{"compound": "Ti3RuS6", "space_group": "R-3", "method": "r2SCAN+rVV10", "volume [Å³/atom]": 17}
{"compound": "Ru2Ge", "space_group": "Pnma", "method": "r2SCAN", "elastic shear modulus [GPa]": 99, "E [GPa]": 263}